Simulation summary

- interstitial O in amorphous In-Ga-Zn oxide (In:Ga:Zn = 3:2:1), at a site where it rests at charge 0 as a peroxide ion, with O bonded to In at 2.12 Å, In at 2.18 Å, and O bonded to In at 2.19 Å, In at 2.25 Å: r²SCAN (remark: a learned potential made the glass; not checked against measurements, and a related check on crystals missed; a single hole may be bound too weakly; one site in one model; includes a lasting rearrangement of the glass) acceptor level (0/-) below E_c 0.30 eV, double acceptor level (-/2-) below E_c 0.61 eV, acceptor level (0/-) above E_v 0.99 eV, double acceptor level (-/2-) above E_v 0.68 eV
- a Si dangling bond (backed by three Si) near the interface of HfO2/SiO2 on Si(001), 0.4 Å into the Si from interface 1, the upper (001) face of Si against SiO2, total charge +1, reaction: Si-H + H on an anion → bare Si + H2: r²SCAN (remark: one path at one site in one model; the same calculation in HSE06 missed its lab check) E(TS) w.r.t. isolated neutral DB + gas-phase H2 + hole at E_VBM(Si) 0.99 eV
- α-quartz SiO2, (Na_i–C_Si) defect complex, charge +1: r²SCAN (remark: such values missed their lab check) defect-induced change in the 2p binding energy of one silicon atom 3.8 Å from the center of the defect (initial-state model, relative to the perfect crystal) 0.94 eV, defect-induced change in the 2p binding energy of one silicon atom 4.2 Å from the center of the defect (initial-state model, relative to the perfect crystal) 1.05 eV
- Mo in place of one Si atom in the top plane of the Co/Si-terminated CoSi(100) surface: RPBE on rescaled rev-vdW-DF2 geometries (remark: the same calculation in rev-vdW-DF2 missed its lab check on pure metals; the clean slab may be magnetic) formation energy of substitutional Mo on the Si site (referenced to the elemental solids) 1.88 eV
- the aqueous reaction H2SO4 + In(OH)2(PH2)(H2O) → S(O)2(OH)(OIn(OH)2(H2O)) + PH3, undissociated molecules at 1 mol/L in pure water, no explicit solvent: ωB97M-V/C-PCM//B3LYP-D4 (remark: checked against only a few measurements) Gibbs free energy change for the reaction at 25 °C -38.2 kJ mol⁻¹
- wurtzite AlN co-doped with Zn (33.3% of cation sites) and Ta (16.7% of cation sites), stress-free, one quasi-random Al24Zn16Ta8N48 cell: LDA (remark: functionals disagree widely) basal-plane static dielectric constant at fixed strain 10.91, κ_33 (static, fixed strain) 18.82
- electron-impact fragmentation of TaF3(OH) gas into the cation TaF2(OH)⁺ and the atomic anion F⁻: CCSD(T)//ωB97X-D3(BJ) (remark: not checked against measurements) thermodynamic energy threshold E_thr at 0 K 9.87 eV
- gaseous 2,2,6,6-tetramethyl-3,5-heptanedione (enol) (Hthd), O atom (bonded to H and C; donating an H bond to O), isolated molecule: r2SCAN ΔSCF on r2SCAN+rVV10 geometries O 1s binding energy (referenced to the vacuum level, calibrated to one measured line) 538.31 eV, O 1s core-level shift with respect to O bound to 2 H atoms in gaseous H2O -1.59 eV, initial-state contribution to the oxygen 1s chemical shift from oxygen with 2 bonded hydrogen neighbours in H2O vapour 0.50 eV, O 1s BE shift due to final-state effects, referenced to O with 2 bonded H neighbors in H2O vapor -2.09 eV